DFT results

Formula  Symmetry  System  Method  Result
Lu2TiO5  Ama2, No. 40  -  HSE06  computed min. direct gap 5.07 eV; computed band-gap energy (incl. SOC) 4.99 eV; theoretical density 7.10 g/cm³; signed distance to the hull of all other phases (positive above) 59 meV atom⁻¹
Sr5Rh14B10  Fmmm, No. 69  -  r²SCAN  magnetization M 0.00 μ_B/atom
cubic palladium diselenide  -  (100) surface  RPA, on RPBE's structures  ΔE_ads of OH at the RPA level 1.48 eV; E_ads(O) from the RPA 1.98 eV; RPA relative adsorption energy E_ad(O) − E_ad(OH) 0.49 eV
RbZr2Sb3O12  R-3c, No. 167  -  r²SCAN  theoretical density 4.06 g/cm³; signed distance to the hull of all other phases (positive above) 179 meV atom⁻¹; cohesive energy E_c 5.14 eV atom⁻¹